Computed values

When a neutral nickel vacancy (V_{Ni}) in PdNiIn2 [Fm-3m] (simulation box of 32 atoms) is calculated with N12, the density of states within about 0.4 eV of the Fermi level is 0.424 states/eV per atom.

When silicon incorporated on the gallium sublattice (Si_{Ga}) (site 1 of 2) in In3Ga2AlN6 [R3] (substitution level 1/4) is calculated with SCAN+rVV10 (remark: doubtful: it includes the strain energy of another functional's geometry), the substitution energy is -0.17 eV.

We ran r2SCAN+rVV10 on Hf2TiC2 (001) [C2/m] (17.6 Å thick) and found that its density of states within about 0.2 eV of the Fermi level is 0.410 states/eV per atom.

We ran r2SCAN+D3(BJ)-ATM on Ag2Cu7Al3 [Imm2] and found that its density of states within about 0.4 eV of the Fermi level is 0.269 states/eV per atom.

We ran LDA on Rb4RhO4 [C2/m] (remark: doubtful: the run may have ended in a false, metastable or unconverged electronic or spin state) and found that its largest spin moment on one atom is 0.078 μB.

When CaAs2 (010) [P21/m] (5.7 Å thick) is calculated with BLYP+D3(BJ), the computed band gap is 0.00 eV.

When SnNi2Se3 [P-3m1] is calculated with PBEsol, the volume is 18.3 Å³ per atom.

We ran RPA@r2SCAN on GaB3N4 [P-43m] and found that its energy of mixing from GaN and BN in the F-43m structure is 353.8 meV/atom.

When Hf6C5O (010) [C2/m] (4.9 Å thick) is calculated with r2SCAN+D3(BJ)-ATM, the computed band gap is 0.00 eV.

We ran PBEsol on BaRhIrSn2 (100) [P4/nmm] (9.2 Å thick) and found that its density of states within about 0.2 eV of the Fermi level is 0.629 states/eV per atom.

When lead incorporated on the germanium sublattice (Pb_{Ge}) (site 4 of 12) in Ge3Si [R3m] (substitution level 1/36) is calculated with PBEsol0, the computed widest gap near the Fermi level is 1.488 eV and the computed gap between filled and empty levels is 1.488 eV.

We ran r2SCAN on ZrRuCoGa (110) [F-43m] (4.3 Å thick) and found that its density of states within about 0.2 eV of the Fermi level is 0.753 states/eV per atom.

When the (001) surface of Y4ScAs5 [I4/m] (8.5 Å film) is calculated with PBEsol, the work function is 3.89 eV.

We ran DD-RSH-CAM on K2SrSnCl6 [R3] and found that its computed widest gap near the Fermi level is 6.079 eV and its computed gap between filled and empty levels is 6.079 eV.

We ran r2SCAN on La2Sc2Sb2P [I4/mmm] and found that its volume is 27.9 Å³ per atom.

When the (100) surface of BaMgBiF [P4/nmm] (11.6 Å film) is calculated with r2SCAN, the electron affinity is 2.34 eV.